DFT results

crystal & space group & case & method & result \\
\hline
MoIr3Al2 & P4/mmm & - & LDA & ΔEf -0.78 eV per atom \\
Nb4V2Mo3 & P-3m1 & - & OFR2 & density of states within about 0.2 eV of the Fermi energy 1.069 states/eV per atom \\
NbAs2 & C2/m & (100) in-plane biaxial strain of -3% & GGA-PBEsol & ΔE vs. the undeformed cell 28.07 meV/atom; half-trace of the in-plane stress tensor (compression negative) -8.672 GPa \\
LaZnPO & R-3m & - & r²SCAN & cell volume per atom 18.5 Å^3/atom \\
NaCa2Ga4 & Immm & (100) in-plane biaxial strain of -2.25% & GGA-PBEsol & cell volume per atom 22.7 Å^3/atom \\
SrSc2ZrO6 & P4/mmm & - & GW (G₀W₀@PBEsol) & theoretical minimum direct band gap 2.511 eV \\
WMoRuCu & Pmm2 & at a pressure of 10 GPa & r²SCAN & theoretical energy band gap 0.00 eV \\
YTiF6 & Fm-3m & - & r²SCAN & density of states within about 0.2 eV of the Fermi energy 0.931 states/eV per atom; spin polarization near the Fermi level 100 %; largest atomic spin magnetic moment 0.901 μB \\